[PBE0] AlInN2 in P-4m2 (remark: doubtful: it includes the strain energy of another functional's geometry): ΔH_mix relative to AlN (F-43m) and InN (F-43m) = 63.64 meV/atom
[DFT-HSE06] Al3InN4 in P-43m (remark: doubtful: it includes the strain energy of another functional's geometry): ΔH_mix relative to AlN (F-43m) and InN (F-43m) = 58.73 meV/atom
[RPA@r²SCAN] AlIn3N4 in P-43m: ΔH_mix relative to AlN (F-43m) and InN (F-43m) = 35.23 meV/atom